MS1 gives the Co-Pt-Ni-Al compound CoPtNiAl3 (P4/mmm) a density of states within about 0.4 eV of the Fermi level of 0.410 states/eV per atom.
r2SCAN meta-GGA predicts that neutral Al_{Ni} in Nb-Mo-Ni-Al compound NbMoNi2Al4 (P-4m2) (32 atoms/cell) has a density of states within about 0.4 eV of the Fermi level of 0.742 states/eV per atom.
HSE06 hybrid DFT gives Bi_{Sn} (next to 1 Ge and 3 Sn) in tin germanide Sn5Ge7 (P3) (substituted fraction x = 1/15) a density of states within about 0.4 eV of the Fermi level of 0.165 states/eV per atom.
mBEEF gives neutral V_{Hf} in Hf-Nb-Zn compound HfNbZn2 (P4/mmm) (32 atoms/cell) a density of states within about 0.4 eV of the Fermi level of 0.672 states/eV per atom.
r2SCAN meta-GGA gives Cu2Sn (P4/nmm) (remark: doubtful) a density of states within about 0.4 eV of the Fermi level of 0.305 states/eV per atom.
HISS predicts that neutral C_{Mo} in Ta2MoSi2C5 (P3m1) (40 atoms/cell) has a density of states within about 0.4 eV of the Fermi level of 0.254 states/eV per atom.
DFT (PBEsol) gives Cl_{O} (5-fold site) in barium iridium oxide Ba4Ir2O9 (P-3m1) (substituted fraction x = 1/18) a density of states within about 0.4 eV of the Fermi level of 0.481 states/eV per atom, a spin polarisation near the Fermi level of -14.40 %, a net spin moment of the cell of 6.345 μB and a largest spin moment on one atom of 0.789 μB.
HSE06 hybrid DFT predicts that Ti_{Ta} in Ta-Ni compound TaNi3 (Pm-3n) (substituted fraction x = 1/8) has a density of states within about 0.4 eV of the Fermi level of 0.555 states/eV per atom.
MN15-L predicts that W_{Sc} (8-fold site) in Sc-Co-Cu compound Sc3CoCu2 (Cmmm) (W doping level: 16.7%) has a density of states within about 0.4 eV of the Fermi level of 0.601 states/eV per atom, a spin polarisation near the Fermi level of -15.55 %, a net spin moment of the cell of 0.973 μB and a largest spin moment on one atom of 1.688 μB.
DFT (PBEsol) predicts that the Zr-Ir compound Zr5Ir3 (P6_3/mcm) has a density of states within about 0.4 eV of the Fermi level of 0.841 states/eV per atom.
r2SCAN meta-GGA predicts that Na_{Sr} in Sr-Ca-Zn compound SrCa2Zn2 (C2/m) (substituted fraction x = 1/5) has a density of states within about 0.4 eV of the Fermi level of 0.791 states/eV per atom.
DFT-LDA predicts that Al substituting for Cu in L12 AuCu3 (Pm-3m) (1 in 24) (remark: doubtful) has a density of states within about 0.4 eV of the Fermi level of 0.279 states/eV per atom.
DFT (PBEsol) predicts that neutral Sc_{i} in scandium indium sulfide ScIn2S4 (Imma) (28 atoms/cell) has a density of states within about 0.4 eV of the Fermi level of 0.268 states/eV per atom.
DFT (PBEsol) predicts that neutral N_{i} in Rh-Pd compound RhPd4 (R-3m) (35 atoms/cell) has a density of states within about 0.4 eV of the Fermi level of 1.593 states/eV per atom.
r²SCAN+rVV10 gives the cobalt platinum telluride Co2PtTe4 (Fd-3m) a density of states within about 0.4 eV of the Fermi level of 0.399 states/eV per atom.
rVV10 gives the tantalum tungsten vanadium sulfide Ta2WVS8 (Imm2) a density of states within about 0.4 eV of the Fermi level of 0.571 states/eV per atom.